Within r2SCAN+rVV10, averaged at 300 K, Li₂BaSrSb₂ [P6₃/mmc] is found to have an average hole effective mass of 0.27 m0.

NaSnN [P6₃mc] was studied in r2SCAN+rVV10, where its density equals 5.01 g/cm3, its signed distance to the hull of all other phases (positive above) equals -26 meV atom⁻¹ and its energy of cohesion equals 3.36 eV/atom.

NdGaSb₂ [I-42d] was studied in r2SCAN, where its E_form equals -0.77 eV/atom.

HCl [P-6c2] was studied in r2SCAN+D4, where its Vzz(Cl) equals 29.92 10²¹ V/m², its asymmetry parameter of the electric field gradient at the chlorine site equals 0.11, its ³⁵Cl NQR frequency equals 29.61 MHz and its CQ(³⁵Cl) equals 59.11 MHz.

Hf₃Mo₂ReGe₃ [Amm2] was studied in PBEsol, where its density equals 12.63 g/cm3 and its total DOS at the Fermi energy equals 0.95 per eV per atom.

Within r2SCAN, of the electrons alone, at long wavelengths, NaTcO₄ [P4/nbm] is found to have a real part of the refractive index of 1.623 and a linear birefringence of 0.112.

ThTe [P-6m2] was studied in anisotropic Eliashberg theory in PBEsol, where its Tc obtained by solving the anisotropic Eliashberg equations equals 0.0 K.

BeB₂S₄ [P4₂/m] was studied in r2SCAN, where its net magnetization equals 0.00 μB/atom.

Within r2SCAN, ThPdGa2 [Cmcm] is found to have an E_form of -0.77 eV/atom.

Within self-consistent phonons (a learned potential corrected by r2SCAN, on DFT's structure as the potential relaxed it when warm), Ge5Si [Imm2] (temperature: 300) is found to have a minimum static SCPH frequency in the supercell at 300 K with a machine-learned potential corrected to r2SCAN of 36 cm-1, a SCPH static frequency of the lowest cell-doubling phonon at 300 K with an r2SCAN-corrected MLIP of 64 cm-1, a static SCPH frequency of the lowest zone-center optical mode at 300 K using an r2SCAN-corrected MLIP of 85 cm-1, a vibrational anharmonicity σ at 300 K calculated by SCPH with an r2SCAN-corrected machine-learning force field of 0.15, a SCPH volume V at T = 300 K with an interatomic potential corrected to the r2SCAN level of 22.45 Å³ per atom and a SCPH lattice vibrational free energy at 300 K (r2SCAN-corrected machine-learned force field) of -5.2 meV atom⁻¹.

Li₃NbO₄ [I-43m] was studied in PBE0, where its net magnetization equals 0.00 μB/atom.

Within r2SCAN, BaAgPb [P-6m2] is found to have a net magnetization of 0.00 μB/atom.

Li2BiSbO6 [C2] was studied in r2SCAN, where its density equals 5.99 g/cm3, its signed distance to the hull of all other phases (positive above) equals 32 meV atom⁻¹ and its energy of cohesion equals 4.07 eV/atom.

ThGe₂N₄ [I-4] was studied in r2SCAN, where its density equals 7.30 g/cm3, its signed distance to the hull of all other phases (positive above) equals 58 meV atom⁻¹ and its energy of cohesion equals 5.36 eV/atom.

CdCN₂ [I-4m2] was studied in r2SCAN, where its electron density-of-states effective mass equals 0.70 m0, its lightest principal electron mass equals 0.70 m0, its heaviest principal electron mass equals 0.71 m0, its interband spacing to the next-higher band at the electron band edge equals 4.17 eV, its hole density-of-states effective mass equals 2.45 m0 and its hole effective mass in the lightest direction equals 0.61 m0.

Within r2SCAN, harmonic, SrHgS₂ [C2/m] (element: Sr) is found to have a r2SCAN-calculated lowest optical vibrational frequency at Γ (minus sign for imaginary modes) of 62 cm-1, a frequency of the top phonon branch at Γ at the r2SCAN level, ignoring LO-TO splitting of 365 cm-1, a r2SCAN frequency of the softest cell-doubling mode (imaginary shown as negative) of 9 cm-1, a r²SCAN minimum phonon frequency (negative if imaginary, otherwise set to 0) of 0 cm-1, an upper limit of the r2SCAN phonon spectrum of 408 cm-1 and a ⟨ωph⟩ (r2SCAN) of 154 cm-1.

Within r2SCAN+rVV10, Tl3CuI4 [I-43m] is found to have an atomic volume of 34.8 Å³ per atom.

Hg₂GeS₄ [I-42m] was studied in r2SCAN, where its Tr(κL)/3 of the isotopically pure material at 300 K (BTE, r2SCAN functional) equals 0.58 W/mK and its 4ph scattering rate Γ_4ph normalised by the total rate for heat-carrying modes at 300 K (BTE with r2SCAN force constants) equals 36 %.

NaGaSi₂N₄ [Pc] was studied in r2SCAN+rVV10, where its density equals 4.00 g/cm3 and its energy of cohesion equals 5.17 eV/atom.

Within r2SCAN+D4, AuICl₂ [R3m] is found to have an E_form of -0.29 eV/atom.

Rb₂BiSe₆ [R-3] was studied in r2SCAN+rVV10, where its net magnetization equals 0.00 μB/atom.

Within r2SCAN, La₄BiO₄(SO₄)(OH)S₂ [Cc] is found to have a density of 5.31 g/cm3 and an energy of cohesion of 5.64 eV/atom.

Within r2SCAN, Li₄Al₂Si [R-3m] is found to have an E_form of -0.05 eV/atom.

Within PBEsol, TiCuAuZn [F-43m] is found to have an electron-phonon-coupling-weighted log-average phonon energy of 5.8 meV, a λL (clean limit) of 66 nm, a clean-limit coherence length of 918 nm, a λ × mean-squared phonon energy of 76 meV² and a thermodynamic critical field Hc at 0 K of 4 mT.

Within the Bethe-Salpeter equation (on r2SCAN's bands), LiOH [P4/nmm] is found to have a total oscillator strength of the lowest bright exciton of 4.70 per nm³, an energy of the lowest singlet exciton relative to the lowest triplet of 271.7 meV, a BSE binding energy of the lowest singlet exciton of 1.537 eV and an E(first bright exciton) − E(S1) of 0.000 meV.

Within HSE06+D3, Bi3TeBr7 [P3] is found to have a calculated minimum direct energy gap of 2.09 eV, a density of 5.82 g/cm3 and a signed distance to the hull of all other phases (positive above) of 8 meV atom⁻¹.

Within an independent-particle absorption spectrum (r2SCAN+rVV10, shifted to HSE06's gap), mixed-valence perovskite CsAuBr₃ (remark: on HSE06's gap) is found to have a Δn at 589 nm of 1.205 and a real refractive index (589 nm) of 1.17.

Cs₂PdBr₆ [P-3m1] was studied in r2SCAN+rVV10, where its calculated minimum direct energy gap equals 0.98 eV.

Within r2SCAN, LaCuAl4Ge2 [R-3m] is found to have an E_form of -0.44 eV/atom.

Within r2SCAN, BaPtBi [P6₃/mmc] is found to have a density of 9.51 g/cm3, a signed distance to the hull of all other phases (positive above) of 11 meV atom⁻¹, an energy of cohesion of 4.21 eV/atom and a total DOS at the Fermi energy of 0.84 per eV per atom.

Sr₃CrN₃ [P6₃/m] was studied in r2SCAN, for the best-conducting or the mean polarisation, where its threshold energy for interband transitions to give ε″ = 1 (most conductive or averaged polarisation) equals 0.43 eV.

K₂ZnOS [Fmmm] was studied in r2SCAN, where its E_form equals -1.28 eV/atom.